Crystal	Case	Method	Remark	Mean length of the stretching bonds [Å]
hydroxylated (101) face of α-cristobalite SiO$_{2}$ with 4.9 OH nm⁻² present as single silanols	band of the antisymmetric C-H stretch of CH3 bonded to C (mixed with the C-H stretch of CH2 bonded to C and N; 13 modes per cell) at the reacting site after the step O-H* + Hf(NEt2)4 → O-Hf(NEt2)3* + HNEt2, simulation cell of 1.6 nm²	DFT (PBEsol)	the product may have lower forms	1.103